Computed values

HSE06 predicts that substitutional As on the O site (As$_{\mathrm{O}}$) in monoclinic zirconium oxide (at the O site with 3 Zr neighbors (average distance 2.09 Å), spin moment 0 μB in the +1 charge state and 1 μB in the 0 charge state, with the +1 charge state in a metastable structure) (remark: it has rearranged away from the named sites; one charge is never the lowest (negative U); such values missed their lab check) has a relaxation energy (charge +1, from the geometry of charge 0) of 1.75 eV, a Huang Rhys factor (charge +1, from the geometry of charge 0) of 46, an effective phonon energy (charge +1, along the +1/0 configuration coordinate) of 34 meV, a relaxation energy (charge 0, from the geometry of charge +1) of 1.44 eV, a Huang Rhys factor (charge 0, from the geometry of charge +1) of 57 and an effective phonon energy (charge 0, along the +1/0 configuration coordinate) of 22 meV.